First-principles data

## gaseous CCl2Br, name: bromodichloromethyl radical
ωB97M-V without VV10//ωB97X-D3(BJ) results
remark: not checked against measurements
static isotropic electronic polarizability α_iso: 9.48 Å3